DFT results

Ru₂Ni₃Al₅ (Cmmm) was studied in hybrid DFT (HSE06), where its formation energy per atom equals -0.81 eV atom⁻¹.

ordered Ta₀.₆Nb₀.₄W (P2/m) was studied in r2SCAN+SOC (remark: doubtful: it includes the strain energy of another functional's geometry), where its formation energy per atom equals -0.05 eV atom⁻¹.

Within DFT (PBEsol), Sn₂SiN₄ (Imma) is found to have a formation energy per atom of -0.21 eV atom⁻¹.

Within DFT (r2SCAN), Ti₅VRh₆ (Immm) is found to have a formation energy per atom of -0.78 eV atom⁻¹.

W2Si3C5 (Imm2) was studied in MACE-MPA-0 (machine-learned potential), where its formation energy per atom equals 0.19 eV atom⁻¹.

Ir₄Sb₄SeS₃ (R3) was studied in hybrid DFT (HSE06), where its formation energy per atom equals -0.67 eV atom⁻¹.

ordered InAs₀.₄Sb₀.₆ (R3̄m) was studied in hybrid DFT (HSE06) (remark: doubtful: it includes the strain energy of another functional's geometry), where its formation energy per atom equals -0.03 eV atom⁻¹.

BaNiAuP (P4/nmm) was studied in optB86b-vdW (remark: doubtful: it includes the strain energy of another functional's geometry), where its formation energy per atom equals -0.75 eV atom⁻¹.

Within DFT (r2SCAN), Ca₃PBrCl₂ (P4/mmm) is found to have a formation energy per atom of -2.24 eV atom⁻¹.

Within PET-MAD-S 1.6 (machine-learned potential), Mg3RuPd2Sn3 (P-62m) is found to have a formation energy per atom of -0.45 eV atom⁻¹.

Within optB88-vdW, Zr2TiN2 (C2/m) (remark: doubtful: it includes the strain energy of another functional's geometry) is found to have a formation energy per atom of -1.68 eV atom⁻¹.

Within DFT (r2SCAN), Ga3SiCP2N (Pm) is found to have a formation energy per atom of -0.25 eV atom⁻¹.

Within MACE-MPA-0+D3(BJ) (machine-learned potential), Cd3PbTa4O14 (R-3m) is found to have a formation energy per atom of -2.46 eV atom⁻¹.

Zr3RhNi2Ga3 (P-62m) was studied in DFT (PBEsol), where its formation energy per atom equals -0.74 eV atom⁻¹.

Within r2SCAN+SOC, Cs₃KAg₂SbAs (Pm) is found to have a formation energy per atom of -0.49 eV atom⁻¹.

L-Mg₂NF was studied in DFT (r2SCAN), where its formation energy per atom equals -2.07 eV atom⁻¹.